Calculated properties

* YNiRhGa2 intermetallic [P4/nmm]: r2SCAN Re(ε) at 633 nm -6.9, absorptive part ε2 of the complex permittivity for 633 nm light 18
* La3Mg2Ag3In intermetallic [Amm2]: r2SCAN Re(ε) at 633 nm -8.6, absorptive part ε2 of the complex permittivity for 633 nm light 19
* Y2NiPt intermetallic [Amm2]: r2SCAN Re(ε) at 633 nm -3.1, absorptive part ε2 of the complex permittivity for 633 nm light 19
* strontium copper gold germanide (Sr2CuAu4Ge3) [P-4m2]: r2SCAN Re(ε) at 633 nm 0.03, absorptive part ε2 of the complex permittivity for 633 nm light 18
* lanthanum rhodium palladium antimonide (La2RhPd4Sb3) [P-4m2]: r2SCAN Re(ε) at 633 nm -1.1, absorptive part ε2 of the complex permittivity for 633 nm light 12
* barium zinc phosphide (BaZnP2) [I4/mmm]: r2SCAN Re(ε) at 633 nm 3.8, absorptive part ε2 of the complex permittivity for 633 nm light 2.0
* Mg3Pt2 intermetallic [Immm]: r2SCAN Re(ε) at 633 nm -1.3, absorptive part ε2 of the complex permittivity for 633 nm light 8.2
* calcium aluminum germanide (Ca3Al2Ge4) [C2/m]: r2SCAN Re(ε) at 633 nm 13, absorptive part ε2 of the complex permittivity for 633 nm light 25